Compound & Space group & System & Method & Result \\
\hline
rhombohedral Fe3InO6 & R3, #146 & (0001)-plane biaxial strain: +3%, cell clamped out of plane & DFT-PBEsol & magnetic moment 0.50 Bohr magnetons per atom \\
monoclinic ZrHfSi2O8 & Cm, #8 & - & DFT (r2SCAN) & low-frequency dielectric constant 17.6 \\
monoclinic ordered Sn0.5Ge0.5Se & Pm, #6 & - & DFT (LDA) & lowest optical phonon frequency at Γ (imaginary shown as negative) 55.27 1/cm \\
orthorhombic TaTiSiGe & Pmm2, #25 & -1.6% isotropic strain within the (010) plane & DFT-PBE & D(E) averaged from about 0.2 eV below to about 0.2 eV above E_F 0.467 states/eV per atom \\